MnFeNi2 (Pmmm) by AM05 -> N(E) within ~0.4 eV of EF 0.973 states/eV per atom, largest single-site spin moment (m_max) 2.844 μ_B
cubic Ta6AlSb (Pm-3) by WC -> N(E) within ~0.2 eV of EF 1.180 states/eV per atom